Calculated properties

According to MACE-MPA-0 (machine-learned potential), HfZr₃O₈ (C222) ((100) plane strained biaxially by +3%) has a cell volume per atom of 15.2 Å^3/atom.
According to LDA, Cr2As (P4/nmm) (+1% biaxial strain in the (001) plane) has a cell parameter a of 3.493 Å, a lattice parameter c of 6.151 Å, a crystal density of 7.917 g/cm³, a nearest-neighbor distance averaged over all atoms of 2.413 Å, a shortest center-to-vertex distance in the Cr coordination polyhedron of 2.384 Å and a longest Cr–neighbour distance in the first coordination sphere of 2.660 Å. In the lab, unstrained Cr2As (tetragonal, P4/nmm) shows a = 3.62, c = 6.353 Å and a density of 7.04 g/cm³ (298 K).
According to PBE, Y₂Ni₅Cu₅ (Pmmm) has a total magnetic moment per atom of 0.00 Bohr magnetons per atom.
According to GFN1-xTB (tight binding), B2PAs (P-4m2) has a theoretical minimum direct band gap of 1.608 eV.
At the PBE level, Rh₃Te₈ (R3̄) shows an electronic density of states near the Fermi level (within about 0.4 eV) of 0.340 states/eV per atom.
According to rVV10, CoI₂ (C2/m) (remark: doubtful: the cell's symmetry or starting geometry may have kept it from a lower structure) has a total magnetic moment per atom of 0.03 Bohr magnetons per atom.
At the PBEsol+D3 level, CdI2-type SnSe₂ (+3.6% [11̄00]/[0001] shear strain) shows a total energy per atom referenced to zero strain of 0.989 meV atom⁻¹ and a shearing stress of 0.356 GPa.
At the rev-vdW-DF2 level, ScGe₂SbTe₅ (P3m1) shows a cell volume per atom of 29.2 Å^3/atom.
According to GW (G0W0@PBE), InAlP₂ (P3m1) ((0001) plane strained biaxially by +0.5%) has a theoretical minimum direct band gap of 1.917 eV. When Al0.5In0.5P (alloy, F-43m) is measured, the smallest direct gap is 2.61 eV (film, 6e+17 carriers per cm³, p-type cladding layer in laser structure, photoreflectance).
According to r2SCAN, Li₂TaNbO₆ (C2) has a theoretical minimum direct band gap of 4.256 eV.
At the PBE level, BiAlO3 (R3m) (-1% biaxial strain in the (0001) plane) shows a directional harmonic mean hole mass ⟨1/m_h*⟩⁻¹ of 1.406 mₑ, a total energy per atom referenced to zero strain of 2.878 meV atom⁻¹ and a direction-averaged in-plane stress σ_ip (positive for tension) of -3.676 GPa.
At the PBEsol level, Ba₂CuS₃ (P6̄) shows a heat of formation of -1.11 eV/atom.
At the HSE06@PBE level, KO₃Br (R3m) shows a theoretical minimum direct band gap of 5.253 eV.
At the PBE0 level, InBNP (P3m1) (keeping the GaBNP lattice) shows a theoretical bandgap energy of 1.97 eV.
At the AM05 level, TiCoNiSi₆ (P3m1) shows a heat of formation of -0.47 eV/atom.
According to LDA, PbSnSe₃ (R3m) (remark: doubtful: it includes the strain energy of another functional's geometry) has a heat of formation of -0.33 eV/atom.